r2SCAN meta-GGA gives Ge_Sn in L21 SnPd2Mn (1 in every 8 substituted) a lattice parameter a of 6.365 Å, a mean distance between the dopant and its 8 nearest neighbours of 2.655 Å and a relative change in mean atomic volume of -1.180 %. r2SCAN meta-GGA predicts that V_La^{0} (site 2 of 3) in La5Mg6Sr (space group C2/m) (cell size N_atoms = 24) has a density of electronic states g(E) within roughly 0.4 eV on either side of the Fermi level of 1.089 states/eV per atom. r2SCAN meta-GGA predicts that the (010) surface of CoCu2Al4 (space group Cm) (6.9 Å film) has a surface formation energy of 1.7 J/m². DFT (PBEsol) gives the ordered Sr0.5Ca1.5Zn (110) surface (space group P4mm) (film thickness 5.3 Å) a surface formation energy of 0.6 J/m². CHGNet 0.3.0 (machine-learned potential) predicts that the (100) surface of UCuSb2 (space group P4/nmm) (4.3 Å film) has a surface formation energy of 0.4 J/m². r2SCAN meta-GGA predicts that S_Te (6-fold site) in pilsenite (Bi4Te3) (1 in every 12 substituted) has a lattice parameter a of 4.439 Å, a lattice parameter c of 43.63 Å, a mean distance between the dopant and its 6 nearest neighbours of 3.132 Å and a relative change in mean atomic volume of -1.366 %. r2SCAN meta-GGA predicts that Cr2MnTeO8 (space group Cmmm) (remark: not the ground state) has a density of electronic states g(E) within roughly 0.4 eV on either side of the Fermi level of 0.199 states/eV per atom, a spin polarization P close to the Fermi level of 91.33 % and a maximum spin magnetic moment on a single atom of 2.915 μ_B. MS0 predicts that the (101) surface of AgF2 (space group I4/mcm) (3.7 Å film) (remark: doubtful: it includes the strain energy of another functional's geometry) has a surface formation energy of 0.3 J/m². MS-B86bl predicts that SnTi2N (space group R3m) (remark: doubtful: it includes the strain energy of another functional's geometry) has a ΔEf of -1.0 eV atom⁻¹. r2SCAN meta-GGA predicts that Mo_Si in Hf3Si2 (space group P4/mbm) (1 in every 12 substituted) has a density of electronic states g(E) within roughly 0.4 eV on either side of the Fermi level of 0.613 states/eV per atom. WC gives the Ba4SiCl4 (110) surface (space group C2/m) (film thickness 13.2 Å) an IP of 2.8 eV. r²SCAN+SOC predicts that a neutral Ga-on-Pd antisite in LaPdGaN (space group P4/nmm) (32-atom cell, from the pure elements) has a ΔEf of 0.7 eV. rSCAN predicts that Fe3GaN4 (space group P-43m) (remark: doubtful: a missing or small moment may come from starting with too little spin, or none) has a density of electronic states g(E) within roughly 0.4 eV on either side of the Fermi level of 0.464 states/eV per atom. rVV10 predicts that a sheet of InAt3 (space group C2/m) (2 layers) has a cleavage energy Ecl of 0.3 J/m². r2SCAN meta-GGA predicts that the Zn5NiSc6 (010) surface (space group Cmmm) (film thickness 20.8 Å) has an average distance from each atom to its closest neighbor of 2.776 Å, a slab thickness between the outermost nuclei of 18.68 Å and a closest atom–atom distance of 2.587 Å. HSE06 hybrid DFT gives the MoTi2 (001) surface (space group I4/mmm) (film thickness 9.4 Å) a density of electronic states g(E) within roughly 0.2 eV on either side of the Fermi level of 1.085 states/eV per atom. HISS+SOC gives the AlPt2Sc3 (100) surface (space group Immm) (film thickness 5.3 Å) a density of electronic states g(E) within roughly 0.2 eV on either side of the Fermi level of 0.387 states/eV per atom. r2SCAN meta-GGA gives Bi_In in inverse perovskite InTi3N (1 in every 8 substituted) (remark: doubtful: the cells may be in different spin or electronic states, so their differences needn't come from the stated change) a substitutional energy of 0.9 eV. HSE06 hybrid DFT gives N_O (site 4 of 4) in Ti3Sr2BaO9 (space group P4/mmm) (x_N = 11.1%) a total spin magnetic moment of the cell of 1 μ_B and a maximum spin magnetic moment on a single atom of 0.646 μ_B. HSE06 hybrid DFT gives the Ru2LaGeP (100) surface (space group I4mm) (film thickness 8.3 Å) a theoretical band gap Eg of 0.0 eV. r2SCAN meta-GGA gives Fe5Pd (space group P2/m) a net spin moment of 2.4 μB/atom. BEEF-vdW gives Nb substituting for Sc in Sc2Mn2CSi2 (space group I4/mmm) (1 in 10) (remark: doubtful: it includes the strain energy of another functional's geometry) a substitutional energy of 0.5 eV. DFT (PBEsol) gives the TiTa4C5 (010) surface (space group Immm) (film thickness 8.8 Å) an electron work function of 3.6 eV. HSEsol gives LuSBr (space group Pmmn) a theoretical widest gap in the density of states around EF of 3.694 eV and a theoretical energy gap between occupied and unoccupied states of 3.694 eV. DFT (PBEsol) predicts that N_i^{0} in Hf4BN3 (space group Pm-3m) (pure-element reservoirs, 32-atom supercell) has a ΔEf of 1.8 eV. vdW-DF-C09 gives Ag_Pd in PdSe2O5 (space group C2/c) (1 in every 4 substituted) a total spin magnetic moment of the cell of 1 μ_B and a maximum spin magnetic moment on a single atom of 0.376 μ_B. DFT (PBEsol) predicts that the ThPo2Br2 (001) surface (space group C2/m) (film thickness 13.5 Å) has an average distance from each atom to its closest neighbor of 2.950 Å, a slab thickness between the outermost nuclei of 11.44 Å and a closest atom–atom distance of 2.880 Å. r²SCAN+rVV10 predicts that V_Co^{0} in ZnCo2Rh9 (space group P4/mmm) (pure-element reservoirs, 48-atom supercell) (remark: doubtful: it includes the strain energy of another functional's geometry) has a ΔEf of 2.1 eV. DFT-LDA gives the (100) surface of Sc6CN2 (space group C2/m) (13.7 Å film) an electron work function of 3.0 eV. HSE06 hybrid DFT gives the SnAg2Se2Te (010) surface (space group Cmc21) (film thickness 7.5 Å) a surface formation energy of 0.1 J/m². HSE03 gives a (110)-cut slab of ZrPbF6 (thickness ≈ 9 Å, Cl substituted for the outermost F) an IP of 8.5 eV. SG4 predicts that AlZn4Au3Y2 (space group C222) has a density of electronic states g(E) within roughly 0.4 eV on either side of the Fermi level of 0.470 states/eV per atom.